Formula & Symmetry & System & Theory & Remark & Defect formation enthalpy ΔHf [eV] \\
\hline
tetragonal Zr5TaGe4 & P4/m & neutral point defect Ge_i, 30 atoms per supercell, pure elements as reference & AM05 & doubtful: it includes the strain energy of another functional's geometry & -0.20 \\
Ta5Al3 & Fmmm & neutral Al vacancy (9-fold site), 32-atom cell, Al-rich & PET-MAD-S 1.6 (machine-learned potential) & - & 2.69 \\
hexagonal W2N & P63/mmc & neutral point defect V_W, 24-atom simulation cell, W-rich chemical potentials & r2SCAN meta-GGA & - & 2.18 \\
rhombohedral ordered Hf0.5Zr0.5Ge & R-3m & neutral point defect V_Hf, 52 atoms per supercell, pure elements as reference & r2SCAN+D3(BJ)-ATM & - & 4.53 \\
Sc5AlN6 & Pmmm & neutral O interstitial, 48-atom cell, from the pure elements & r2SCAN meta-GGA & - & -0.13 \\
hexagonal Ta3NiS6 & P6322 & neutral point defect Ni_Ta (site 2 of 2), 40 atoms per supercell, pure elements as reference & PET-OMat-S (machine-learned potential) & - & 3.22 \\
tetragonal YNiB4 & I4/mmm & neutral point defect V_Y (site 2 of 2), 24 atoms per supercell, pure elements as reference & MACE-MPA-0 (machine-learned potential) & - & 5.13 \\
tetragonal Li2BF5 & I41/amd & neutral point defect V_F (4-fold site), 32 atoms per supercell, pure elements as reference & DFT (PBEsol) & - & 6.89 \\